First-principles data

## clean GaAs(110) surface with an adsorbed Cu_6 cluster, best structure from the search, no reaction with the substrate
HSE06+D3(BJ)//r2SCAN+rVV10 results
remark: the same calculation in r2SCAN+rVV10 missed its lab check; an atom lies within the surface; includes a change of depth between the clusters; a larger cell may hold a lower, longer shape; rests on an intact structure that is metastable against reacting with the surface
energy required to break up into separate 4- and 2-atom clusters on the surface: 0.16 eV